Task: estimate the Meep, on r2SCAN with the gap of HSE06 result for BiSnPtIrHf2 in Pmm2, #25.
Answer: wire-grid polarizer extinction ratio at 365 nm 53.4 dB and WGP transmittance at 365 nm 55 %

Q: What does Meep, on PBEsol give for Os4HfMgSc4 in P4/m, #83 (gap: HSE06, wavelength: 365, period: 100, width: 30, height: 150)?
A: The wire-grid polarizer extinction ratio at 365 nm is 41.1 dB and the WGP transmittance at 365 nm is 63 %.

Task: estimate the Meep, on r2SCAN result for Os3PaB in Pm-3m, #221 (gap: HSE06, wavelength: 365, period: 100, width: 30, height: 150).
Answer: wire-grid polarizer extinction ratio at 365 nm 51.9 dB and WGP transmittance at 365 nm 56 %

Task: estimate the Meep, on r2SCAN result for Ru7Hf4As6 in Amm2, #38.
Answer: wire-grid polarizer extinction ratio at 365 nm 36.3 dB and WGP transmittance at 365 nm 64 %

Task: estimate the Meep, on r2SCAN with the gap of HSE06 result for AuScSi in F-43m, #216.
Answer: wire-grid polarizer extinction ratio at 365 nm 41.7 dB and WGP transmittance at 365 nm 63 %

Task: estimate the Meep, on r2SCAN result for Pd2Ba2CsSi15 in F-43m, #216.
Answer: wire-grid polarizer extinction ratio at 365 nm 48.9 dB and WGP transmittance at 365 nm 60 %

Q: What does Meep, on r2SCAN with the gap of HSE06 give for PtPdOs2Zr2Hf2Sb4 in C2, #5?
A: The wire-grid polarizer extinction ratio at 365 nm is 53.4 dB and the WGP transmittance at 365 nm is 58 %.

Task: estimate the Meep, on r2SCAN result for CuGe3Si in P-3m1, #164 (gap: HSE06, wavelength: 365, period: 100, width: 27, height: 150).
Answer: wire-grid polarizer extinction ratio at 365 nm 45.4 dB and WGP transmittance at 365 nm 67 %